Relaxed structures from a DFT study of the reaction SiH3CH3(g) → SiH2CH3* + H* (dissociative adsorption) at the two atoms of one dimer (bare Si and bare Si) on otherwise H-covered 3C-SiC(001)-2×1

They can include metastable forms and reference structures, such as a clean host or a free molecule. Learned potentials proposed many of the starting structures, and made any amorphous part.

A slab (C49H36Si65), relaxed in r2SCAN+rVV10 with the first 48 atoms held:
150
Lattice="12.311 0 0 0 12.311 0 0 0 25" pbc="T T F"
H 1.539 1.739 6
H 4.617 1.739 6
H 7.694 1.739 6
H 10.772 1.739 6
H 1.539 4.416 6
H 4.617 4.416 6
H 7.694 4.416 6
H 10.772 4.416 6
H 1.539 7.895 6
H 4.617 7.895 6
H 7.694 7.895 6
H 10.772 7.895 6
H 1.539 10.572 6
H 4.617 10.572 6
H 7.694 10.572 6
H 10.772 10.572 6
Si 1.539 1.21 7.393
Si 4.617 1.21 7.393
Si 7.694 1.21 7.393
Si 10.772 1.21 7.393
Si 1.539 4.946 7.393
Si 4.617 4.946 7.393
Si 7.694 4.946 7.393
Si 10.772 4.946 7.393
Si 1.539 7.365 7.393
Si 4.617 7.365 7.393
Si 7.694 7.365 7.393
Si 10.772 7.365 7.393
Si 1.539 11.101 7.393
Si 4.617 11.101 7.393
Si 7.694 11.101 7.393
Si 10.772 11.101 7.393
C 0 1.539 8.399
C 3.078 1.539 8.399
C 6.156 1.539 8.399
C 9.233 1.539 8.399
C 0 4.617 8.399
C 3.078 4.617 8.399
C 6.156 4.617 8.399
C 9.233 4.617 8.399
C 0 7.694 8.399
C 3.078 7.694 8.399
C 6.156 7.694 8.399
C 9.233 7.694 8.399
C 0 10.772 8.399
C 3.078 10.772 8.399
C 6.156 10.772 8.399
C 9.233 10.772 8.399
Si 3.09 0 9.526
Si 6.143 0 9.526
Si 9.244 0 9.526
Si 12.298 0 9.527
Si 3.091 3.078 9.457
Si 6.144 3.078 9.457
Si 9.245 3.077 9.455
Si 12.301 3.078 9.456
Si 3.091 6.155 9.528
Si 6.138 6.156 9.527
Si 9.241 6.156 9.526
Si 12.3 6.156 9.526
Si 3.092 9.233 9.456
Si 6.145 9.233 9.458
Si 9.245 9.234 9.455
Si 12.301 9.233 9.456
C 1.539 3.079 10.535
C 7.699 3.075 10.531
C 1.541 9.234 10.534
C 7.702 9.234 10.533
C 1.539 0 10.576
C 4.615 0 10.627
C 7.695 -0.001 10.575
C 10.771 0 10.63
C 4.615 3.078 10.587
C 10.772 3.077 10.585
C 1.539 6.156 10.576
C 4.614 6.156 10.63
C 7.69 6.155 10.573
C 10.77 6.156 10.628
C 4.616 9.233 10.587
C 10.772 9.234 10.586
Si 1.54 1.553 11.623
Si 7.691 1.552 11.621
Si 1.542 4.605 11.625
Si 7.654 4.605 11.622
Si 1.545 7.708 11.623
Si 7.657 7.704 11.626
Si 1.54 10.759 11.623
Si 7.692 10.758 11.622
Si 4.616 1.552 11.715
Si 10.771 1.552 11.718
Si 4.622 4.606 11.725
Si 10.776 4.604 11.711
Si 4.623 7.706 11.725
Si 10.777 7.707 11.712
Si 4.617 10.759 11.716
Si 10.771 10.759 11.719
C 0.019 1.546 12.76
C 3.058 1.547 12.761
C 6.174 1.542 12.757
C 9.212 1.546 12.762
C 0.016 4.61 12.758
C 3.056 4.613 12.767
C 6.173 4.606 12.756
C 9.217 4.602 12.758
C 0.02 7.705 12.753
C 3.058 7.7 12.766
C 6.175 7.706 12.756
C 9.223 7.704 12.77
C 0.019 10.766 12.76
C 3.058 10.766 12.761
C 6.175 10.769 12.758
C 9.212 10.763 12.763
Si 8.679 6.15 13.607
Si 0.349 0 13.788
Si 2.731 0 13.789
Si 6.5 0 13.786
Si 8.881 -0.001 13.79
Si 0.349 3.078 13.803
Si 2.731 3.079 13.807
Si 6.48 3.085 13.796
Si 8.861 3.073 13.801
Si 0.351 6.161 13.772
Si 2.736 6.157 13.803
Si 0.35 9.234 13.802
Si 2.732 9.233 13.807
Si 6.482 9.226 13.799
Si 8.864 9.238 13.81
Si 6.328 6.158 13.987
H 3.436 0.001 15.096
H 5.793 0.001 15.093
H 9.592 0.001 15.095
H 11.95 0.001 15.094
H 3.439 3.075 15.112
H 5.783 3.079 15.109
H 9.589 3.096 15.102
H 11.936 3.079 15.102
H 9.592 6.061 15.118
H 3.399 6.156 15.129
H 11.93 6.18 15.07
H 3.44 9.238 15.112
H 5.781 9.232 15.108
H 9.591 9.232 15.108
H 11.936 9.225 15.101
Si 9.698 5.896 16.66
H 10.741 4.863 16.823
H 7.724 4.46 16.948
H 7.284 6.162 17.066
H 10.184 7.232 17.071
C 8.046 5.429 17.335
H 8.11 5.362 18.425

A slab (C49H36Si65), relaxed in r2SCAN+rVV10 with the first 48 atoms held:
150
Lattice="12.311 0 0 0 12.311 0 0 0 25" pbc="T T F"
H 1.539 1.739 6
H 4.617 1.739 6
H 7.694 1.739 6
H 10.772 1.739 6
H 1.539 4.416 6
H 4.617 4.416 6
H 7.694 4.416 6
H 10.772 4.416 6
H 1.539 7.895 6
H 4.617 7.895 6
H 7.694 7.895 6
H 10.772 7.895 6
H 1.539 10.572 6
H 4.617 10.572 6
H 7.694 10.572 6
H 10.772 10.572 6
Si 1.539 1.21 7.393
Si 4.617 1.21 7.393
Si 7.694 1.21 7.393
Si 10.772 1.21 7.393
Si 1.539 4.946 7.393
Si 4.617 4.946 7.393
Si 7.694 4.946 7.393
Si 10.772 4.946 7.393
Si 1.539 7.365 7.393
Si 4.617 7.365 7.393
Si 7.694 7.365 7.393
Si 10.772 7.365 7.393
Si 1.539 11.101 7.393
Si 4.617 11.101 7.393
Si 7.694 11.101 7.393
Si 10.772 11.101 7.393
C 0 1.539 8.399
C 3.078 1.539 8.399
C 6.156 1.539 8.399
C 9.233 1.539 8.399
C 0 4.617 8.399
C 3.078 4.617 8.399
C 6.156 4.617 8.399
C 9.233 4.617 8.399
C 0 7.694 8.399
C 3.078 7.694 8.399
C 6.156 7.694 8.399
C 9.233 7.694 8.399
C 0 10.772 8.399
C 3.078 10.772 8.399
C 6.156 10.772 8.399
C 9.233 10.772 8.399
Si 3.09 0 9.526
Si 6.143 0 9.526
Si 9.244 0 9.526
Si 12.299 0 9.527
Si 3.091 3.078 9.457
Si 6.144 3.078 9.457
Si 9.245 3.077 9.455
Si 12.301 3.078 9.456
Si 3.092 6.156 9.528
Si 6.139 6.156 9.527
Si 9.241 6.156 9.527
Si 12.299 6.156 9.526
Si 3.091 9.233 9.457
Si 6.144 9.233 9.457
Si 9.245 9.234 9.455
Si 12.301 9.233 9.456
C 1.54 3.078 10.535
C 7.7 3.076 10.531
C 1.54 9.233 10.535
C 7.7 9.235 10.531
C 1.539 0 10.576
C 4.615 0 10.627
C 7.695 0 10.574
C 10.771 0 10.629
C 4.616 3.078 10.588
C 10.772 3.077 10.585
C 1.539 6.156 10.576
C 4.614 6.156 10.631
C 7.69 6.156 10.575
C 10.77 6.155 10.628
C 4.616 9.233 10.588
C 10.772 9.234 10.586
Si 1.54 1.552 11.623
Si 7.692 1.552 11.621
Si 1.544 4.604 11.624
Si 7.656 4.604 11.624
Si 1.544 7.707 11.624
Si 7.656 7.707 11.624
Si 1.54 10.759 11.623
Si 7.692 10.759 11.621
Si 4.618 1.552 11.716
Si 10.771 1.552 11.717
Si 4.623 4.605 11.727
Si 10.776 4.603 11.711
Si 4.623 7.706 11.727
Si 10.776 7.708 11.711
Si 4.618 10.759 11.716
Si 10.771 10.759 11.717
C 0.019 1.545 12.761
C 3.058 1.546 12.761
C 6.175 1.543 12.758
C 9.212 1.546 12.76
C 0.018 4.608 12.755
C 3.056 4.613 12.767
C 6.175 4.606 12.758
C 9.218 4.601 12.762
C 0.019 7.703 12.755
C 3.056 7.698 12.767
C 6.175 7.706 12.758
C 9.219 7.71 12.763
C 0.019 10.766 12.761
C 3.058 10.765 12.761
C 6.175 10.769 12.758
C 9.212 10.765 12.76
Si 8.686 6.155 13.605
Si 0.349 0 13.789
Si 2.731 0 13.789
Si 6.501 0 13.785
Si 8.881 0 13.788
Si 0.351 3.078 13.802
Si 2.732 3.079 13.807
Si 6.483 3.084 13.8
Si 8.864 3.069 13.805
Si 0.346 6.156 13.774
Si 2.735 6.156 13.804
Si 0.351 9.233 13.802
Si 2.732 9.232 13.807
Si 6.483 9.227 13.8
Si 8.864 9.242 13.806
Si 6.332 6.156 13.987
H 3.437 0 15.096
H 5.795 0 15.093
H 9.594 0.001 15.092
H 11.952 0.001 15.095
H 3.44 3.074 15.113
H 5.784 3.077 15.112
H 9.604 3.08 15.098
H 11.941 3.086 15.104
H 3.4 6.155 15.13
H 9.643 6.151 15.067
H 11.906 6.156 15.062
H 3.44 9.237 15.113
H 5.784 9.234 15.112
H 9.603 9.232 15.099
H 11.942 9.225 15.104
Si 8.998 6.142 16.495
H 8.177 4.919 16.555
H 8.205 7.382 16.579
H 11.089 5.22 17.427
H 11.113 6.991 17.447
C 10.487 6.112 17.603
H 10.156 6.105 18.645

A slab (C49H36Si65), relaxed in r2SCAN+rVV10 with the first 48 atoms held:
150
Lattice="12.311 0 0 0 12.311 0 0 0 25" pbc="T T F"
H 1.539 1.739 6
H 4.617 1.739 6
H 7.694 1.739 6
H 10.772 1.739 6
H 1.539 4.416 6
H 4.617 4.416 6
H 7.694 4.416 6
H 10.772 4.416 6
H 1.539 7.895 6
H 4.617 7.895 6
H 7.694 7.895 6
H 10.772 7.895 6
H 1.539 10.572 6
H 4.617 10.572 6
H 7.694 10.572 6
H 10.772 10.572 6
Si 1.539 1.21 7.393
Si 4.617 1.21 7.393
Si 7.694 1.21 7.393
Si 10.772 1.21 7.393
Si 1.539 4.946 7.393
Si 4.617 4.946 7.393
Si 7.694 4.946 7.393
Si 10.772 4.946 7.393
Si 1.539 7.365 7.393
Si 4.617 7.365 7.393
Si 7.694 7.365 7.393
Si 10.772 7.365 7.393
Si 1.539 11.101 7.393
Si 4.617 11.101 7.393
Si 7.694 11.101 7.393
Si 10.772 11.101 7.393
C 0 1.539 8.399
C 3.078 1.539 8.399
C 6.156 1.539 8.399
C 9.233 1.539 8.399
C 0 4.617 8.399
C 3.078 4.617 8.399
C 6.156 4.617 8.399
C 9.233 4.617 8.399
C 0 7.694 8.399
C 3.078 7.694 8.399
C 6.156 7.694 8.399
C 9.233 7.694 8.399
C 0 10.772 8.399
C 3.078 10.772 8.399
C 6.156 10.772 8.399
C 9.233 10.772 8.399
Si 3.09 0 9.526
Si 6.142 0 9.525
Si 9.245 0 9.525
Si 12.299 0 9.526
Si 3.091 3.078 9.457
Si 6.144 3.078 9.458
Si 9.245 3.078 9.455
Si 12.301 3.078 9.456
Si 3.092 6.155 9.528
Si 6.138 6.155 9.528
Si 9.241 6.155 9.527
Si 12.3 6.155 9.526
Si 3.091 9.233 9.457
Si 6.144 9.233 9.457
Si 9.245 9.234 9.455
Si 12.301 9.233 9.456
C 1.54 3.078 10.535
C 7.7 3.077 10.532
C 1.54 9.233 10.535
C 7.7 9.234 10.531
C 1.539 0 10.576
C 4.615 0 10.627
C 7.694 0 10.573
C 10.772 0 10.628
C 4.616 3.079 10.588
C 10.772 3.078 10.586
C 1.539 6.155 10.576
C 4.614 6.155 10.631
C 7.691 6.155 10.575
C 10.77 6.155 10.628
C 4.615 9.233 10.587
C 10.772 9.233 10.585
Si 1.54 1.552 11.623
Si 7.691 1.552 11.619
Si 1.543 4.604 11.625
Si 7.656 4.605 11.627
Si 1.543 7.707 11.624
Si 7.656 7.705 11.625
Si 1.54 10.759 11.623
Si 7.691 10.759 11.619
Si 4.617 1.552 11.716
Si 10.772 1.551 11.716
Si 4.623 4.605 11.728
Si 10.777 4.603 11.713
Si 4.622 7.706 11.726
Si 10.777 7.707 11.712
Si 4.617 10.76 11.715
Si 10.772 10.759 11.716
C 0.019 1.545 12.76
C 3.058 1.546 12.761
C 6.176 1.543 12.757
C 9.212 1.544 12.756
C 0.019 4.608 12.757
C 3.056 4.613 12.767
C 6.174 4.607 12.762
C 9.22 4.602 12.767
C 0.019 7.703 12.756
C 3.056 7.698 12.767
C 6.174 7.706 12.757
C 9.22 7.708 12.765
C 0.019 10.766 12.761
C 3.058 10.765 12.761
C 6.175 10.77 12.756
C 9.211 10.765 12.757
Si 8.684 6.156 13.611
Si 0.349 0 13.788
Si 2.731 0 13.788
Si 6.501 0.001 13.784
Si 8.882 0 13.785
Si 0.35 3.078 13.803
Si 2.731 3.079 13.807
Si 6.484 3.083 13.801
Si 8.867 3.065 13.804
Si 0.345 6.156 13.778
Si 2.733 6.156 13.805
Si 0.351 9.233 13.802
Si 2.732 9.232 13.806
Si 6.483 9.228 13.795
Si 8.866 9.243 13.802
Si 6.333 6.16 13.988
H 3.436 -0.001 15.096
H 5.796 -0.001 15.093
H 11.952 0 15.095
H 3.44 3.074 15.112
H 5.786 3.075 15.113
H 9.613 3.062 15.09
H 11.942 3.083 15.105
H 3.403 6.156 15.128
H 9.612 6.184 15.108
H 11.91 6.16 15.069
H 3.441 9.237 15.111
H 5.784 9.234 15.108
H 9.611 9.239 15.089
H 11.942 9.226 15.104
H 9.595 12.31 15.09
H 8.203 4.748 16.462
Si 9.077 5.93 16.558
H 7.409 7.739 16.612
H 10.361 5.607 17.227
C 8.27 7.455 17.218
H 8.97 8.288 17.275
H 7.912 7.233 18.228
